Calculated properties

a mean-field microkinetic model on rev-vdW-DF2 (worse than guessing on published processes) run on thermal ALD of NbSi2 on Si-terminated NbSi2(10-12) from NbCp(CO)4, then SiH3CH3, doses: 10 Pa for 2 s then 100 Pa for 10 s, with 5 s purges (remark: this model missed its lab check; the model has no sink for the precursor's carbon, so any that stays limits growth; saturation is unsure, as dense layers rebuild the surface; no growth of NbSi2, with solid C favoured; that may be false, as this functional puts deposition too far uphill) finished: net Nb atom uptake per ALD cycle at 200 °C = 0.00 atoms/nm², net Si atom uptake per ALD cycle at 200 °C = 0.00 atoms/nm²